First-principles data

| compound | symmetry | system | theory | remark | result |
|---|---|---|---|---|---|
| Ru | P63/mmc, no. 194 | open ledge with line direction [1-100] on the (0001)-oriented surface, unreconstructed, one layer high, from the vicinal (1 1 -2 14) surface with terraces 9.4 Å wide, mean of two alternating steps | r²SCAN+rVV10 on rescaled PBEsol geometries | this method missed its lab check | step energy per repeat unit along the edge 1211 meV; formation energy per unit length of step edge 258.9 meV/Å |
| WSi2 | - | step edge parallel to [1-10] between (110) terraces, C11b structure, unreconstructed, one layer high, from the vicinal (2 2 -1) surface with terraces 15.6 Å wide, second lowest-energy edge termination in PBEsol at midway chemical potentials, whose least coordinated atom is Si with 5 neighbours, stoichiometric | LDA on rescaled PBEsol geometries | the same calculation in r2SCAN+rVV10 missed its lab check; the unreconstructed terrace may be unstable against steps | step energy per repeat unit along the edge 660 meV; formation energy per unit length of step edge 146.2 meV/Å |
| Cu | Fm-3m, no. 225 | step edge parallel to [010] between (100) terraces, unreconstructed, one layer high, from the vicinal (301) surface with terraces 5.3 Å wide | GGA-PBEsol | the same calculation in r2SCAN+rVV10 missed its lab check | step energy per repeat unit along the edge 322 meV; formation energy per unit length of step edge 90.1 meV/Å |
| NiSi2 | - | A-type step on the (111) surface, fluorite structure, unreconstructed, terrace ending in a whole Si-Ni-Si layer, one layer high, from the vicinal (223) surface with terraces 15.4 Å wide, second lowest-energy edge termination in PBEsol at midway chemical potentials, whose least coordinated atom is Si with 5 neighbours, with 1 more Si atom per period than the crystal and its terraces would have | GGA-PBEsol | the same calculation in r2SCAN+rVV10 missed its lab check | E_step per period (μ halfway between the pure-element limits) 941 meV; formation energy per unit length of step edge (chemical potentials centered between the pure-element bounds) 246.8 meV/Å; formation energy per step period at the chemical potential of elemental nickel 1279 meV; formation energy per step period at the chemical potential of elemental silicon 603 meV |
| RuAl | Pm-3m, no. 221 | step (edge ∥ [010]) on the (100) surface (Al termination), unreconstructed, one layer high, from the vicinal (501) surface with terraces 14.9 Å wide, lowest-energy edge termination in PBEsol at midway chemical potentials, whose least coordinated atom is Al with 6 neighbours, with 0.5 more Al atoms per period than the crystal and its terraces would have | RPBE on rescaled PBEsol geometries | the same calculation in r2SCAN+rVV10 missed its lab check | E_step per period (μ halfway between the pure-element limits) 877 meV; formation energy per unit length of step edge (chemical potentials centered between the pure-element bounds) 290.2 meV/Å; formation energy per step period at the chemical potential of elemental ruthenium 1191 meV; formation energy per step period at the chemical potential of elemental aluminum 562 meV |
| CoSi2 | - | A-type step on the (111) surface, fluorite structure, unreconstructed, terrace ending in a whole Si-Co-Si layer, one layer high, from the vicinal (112) surface with terraces 8.7 Å wide, second lowest-energy edge termination in PBEsol at midway chemical potentials, whose least coordinated atom is Si with 5 neighbours, stoichiometric | LDA on rescaled PBEsol geometries | the same calculation in r2SCAN+rVV10 missed its lab check | step energy per repeat unit along the edge 1291 meV; formation energy per unit length of step edge 345.3 meV/Å |
| NiAl | Pm-3m, no. 221 | step (edge ∥ [010]) on the (100) surface (Al termination), unreconstructed, one layer high, from the vicinal (501) surface with terraces 14.3 Å wide, second lowest-energy edge termination in PBEsol at midway chemical potentials, whose least coordinated atom is Al with 6 neighbours, with 0.5 more Al atoms per period than the crystal and its terraces would have | RPBE on rescaled PBEsol geometries | the same calculation in r2SCAN+rVV10 missed its lab check; may include a rearrangement that the flat terrace's cell can't make; the unreconstructed terrace may be unstable against steps | E_step per period (μ halfway between the pure-element limits) 431 meV; formation energy per unit length of step edge (chemical potentials centered between the pure-element bounds) 147.8 meV/Å; formation energy per step period at the chemical potential of elemental nickel 753 meV; formation energy per step period at the chemical potential of elemental aluminum 109 meV |
| Mo | Im-3m, no. 229 | [01-1] step (for a miscut toward (111)) on the (211) surface, unreconstructed, one layer high, from the vicinal (322) surface with terraces 9.0 Å wide | RPBE on rescaled PBEsol geometries | the same calculation in r2SCAN+rVV10 missed its lab check; depends on the convention for the terraces' area, here their perpendicular projection | step energy per repeat unit along the edge 311 meV; formation energy per unit length of step edge 69.2 meV/Å |
| Ir | Fm-3m | step along [011] on the (100) surface, unreconstructed, one layer high, from the vicinal (3 -1 1) surface with terraces 4.1 Å wide | RPBE on rescaled PBEsol geometries | the same calculation in r2SCAN+rVV10 missed its lab check | step energy per repeat unit along the edge 180 meV; formation energy per unit length of step edge 65.6 meV/Å |
| Al | Fm-3m, no. 225 | close-packed B-type step (triangular microfacet) on the (111) surface, unreconstructed, one layer high, from the vicinal (553) surface with terraces 10.7 Å wide | RPBE on rescaled PBEsol geometries | the same calculation in r2SCAN+rVV10 missed its lab check | step energy per repeat unit along the edge 216 meV; formation energy per unit length of step edge 75.1 meV/Å |
| Rh | Fm-3m, no. 225 | step edge parallel to [010] between (100) terraces, unreconstructed, one layer high, from the vicinal (501) surface with terraces 9.4 Å wide | RPBE on rescaled PBEsol geometries | the same calculation in r2SCAN+rVV10 missed its lab check | step energy per repeat unit along the edge 352 meV; formation energy per unit length of step edge 91.5 meV/Å |
| TiN | Fm-3m, no. 225 | step edge parallel to [011] between (100) terraces, unreconstructed, one layer high, from the vicinal (5 -1 1) surface with terraces 7.4 Å wide, second lowest-energy edge termination in PBEsol at midway chemical potentials, whose least coordinated atom is Ti with 3 neighbours, with 0.5 fewer N atoms per period than the crystal and its terraces would have | r²SCAN+rVV10 on rescaled PBEsol geometries | this method missed its lab check; a single point with large forces left, so relaxing it would change the energy; run without spin, though a magnetic state lies lower | E_step per period (μ halfway between the pure-element limits) 1489 meV; formation energy per unit length of step edge (chemical potentials centered between the pure-element bounds) 497.3 meV/Å; formation energy per step period at the chemical potential of elemental titanium 466 meV; formation energy per step period at the chemical potential of elemental nitrogen 2512 meV |
| Al3Sc | - | open ledge with line direction [11-2] on the (111)-oriented surface, L12 structure, unreconstructed, one layer high, from the vicinal (132) surface with terraces 5.8 Å wide, second lowest-energy edge termination in PBEsol at midway chemical potentials, whose least coordinated atom is Al with 6 neighbours, with 0.33 fewer Sc atoms per period than the crystal and its terraces would have | RPBE on rescaled PBEsol geometries | the same calculation in r2SCAN+rVV10 missed its lab check | E_step per period (μ halfway between the pure-element limits) 1452 meV; formation energy per unit length of step edge (chemical potentials centered between the pure-element bounds) 143.3 meV/Å; formation energy per step period at the chemical potential of elemental aluminum 1163 meV; formation energy per step period at the chemical potential of elemental scandium 1742 meV |
| MoSi2 | - | step edge parallel to [001] between (110) terraces, C11b structure, unreconstructed, one layer high, from the vicinal (210) surface with terraces 6.8 Å wide | r²SCAN+rVV10 on rescaled PBEsol geometries | this method missed its lab check | step energy per repeat unit along the edge 1337 meV; formation energy per unit length of step edge 171.1 meV/Å |
| Nb | Im-3m | step along [1-11] on the (110) surface, unreconstructed, one layer high, from the vicinal (6 5 -1) surface with terraces 14.8 Å wide | r²SCAN+rVV10 on rescaled PBEsol geometries | this method missed its lab check | step energy per repeat unit along the edge 448 meV; formation energy per unit length of step edge 156.1 meV/Å |